DFT results

| crystal | case | theory | remark | transition level above valence band of Al0.25Ga0.75N (+2/+1) [eV] | transition level below conduction band of Al0.25Ga0.75N (+2/+1) [eV] | transition level above valence band of amorphous Si3N4 (+2/+1) [eV] | transition level below conduction band of amorphous Si3N4 (+2/+1) [eV] |
|---|---|---|---|---|---|---|---|
| an N vacancy near the interface of Si3N4 on the polar faces of Al0.25Ga0.75N | 4.0 Å into the amorphous Si3N4 from interface 2, the N face, (000-1), of Al0.25Ga0.75N against Si3N4, at a site bonded to 3 Si | hybrid DFT (HSE06) | one site in one model; a metastable level; this method missed its lab check | 1.46 | 2.27 | 0.81 | 3.64 |